When the reaction O-H* + B2H6 → O-BH2* + BH3* + H2 (with further changes of bonds) on amorphous SiO2 with 4.1 OH per nm² (1.45 nm² cell, gas at 10 Pa) is calculated with transition-state theory on optB88-vdW//r²SCAN+rVV10 (remark: r2SCAN+rVV10 missed its lab check on sticking probabilities; one patch of a glass that a learned potential made; other bonds change too; the slab has a lower form), the Arrhenius activation energy at 250 °C, relative to the adsorbed state is 0.95 eV, the log k (base 10, k in s⁻¹) for the surface reaction from the adsorbed state at 250 °C is 1.9, the log10 kr (reverse reaction, kr in s⁻¹) at 250 °C is 1.7 and the log10 of the fraction of impinging molecules that react at 250 °C is -8.7.

We ran transition-state theory on ωB97M-V//r²SCAN+rVV10 on the reaction N-H* + Hf(MeCp)2Me2 → N-Hf(MeCp)2Me* + CH4 (Hf(MeCp)2Me2 = dimethylbis(methylcyclopentadienyl)hafnium) on amorphous Si3N4 with 4.3×10¹⁴ cm⁻² NH2 and 4.3×10¹⁴ cm⁻² NH (2.33 nm² slab cell, gas phase at 10 Pa) (remark: r2SCAN+rVV10 missed its lab check on sticking probabilities; its edge-sharing tetrahedra may be unusually reactive; one patch of a glass that a learned potential made; the slab has a lower form) and found that its Arrhenius activation energy at 250 °C, relative to the adsorbed state is 1.11 eV, its log k (base 10, k in s⁻¹) for the surface reaction from the adsorbed state at 250 °C is 0.0, its log10 kr (reverse reaction, kr in s⁻¹) at 250 °C is -13.7 and its log10 of the fraction of impinging molecules that react at 250 °C is -9.5.